Computed values

Mg3Zn3S5Se in P3m1, -2.25% uniaxial strain along [11-20] by PET-MAD-S 1.6 (machine-learned potential) → energy relative to the unstrained cell 2.522 meV/atom, uniaxial stress, positive in tension -1.686 GPa
HfZr2TaSe8 in C2/m, +2.4% shear strain between [001] and [010] by r²SCAN+D3(BJ) → energy relative to the unstrained cell 2.151 meV/atom, shear stress 1.190 GPa
Sn2CSi5 in Cmm2, -1.5% uniaxial strain along [010] by DFT-PBEsol → energy relative to the unstrained cell 1.740 meV/atom, uniaxial stress, positive in tension -1.802 GPa
ordered In1.5Ga0.5O3 in R3, -2.4% uniaxial strain along [0001] by DFT-PBE → energy relative to the unstrained cell 4.132 meV/atom, uniaxial stress, positive in tension -4.067 GPa
1T-HfS2 in P-3m1, -3% biaxial strain in the (0001) plane, other dimensions held by PET-MAD-S 1.6+D3(BJ) (machine-learned potential) → energy relative to the unstrained cell 23.03 meV/atom, mean in-plane stress, positive in tension -5.822 GPa
Fe3CoNi8 in P2/m, +3% biaxial strain in the (010) plane by MEAM (force field) → energy relative to the unstrained cell 16.42 meV/atom, mean in-plane stress, positive in tension 7.452 GPa
ordered Sn0.5Ge0.25Si0.25 in Pmm2, -0.75% biaxial strain in the (001) plane by GFN1-xTB (tight binding) → energy relative to the unstrained cell 0.782 meV/atom, mean in-plane stress, positive in tension -0.563 GPa
InBN2 in Cm, +3% uniaxial strain along [010], other dimensions held by MACE-MPA-0 (machine-learned potential) → energy relative to the unstrained cell 14.80 meV/atom, uniaxial stress, positive in tension 12.87 GPa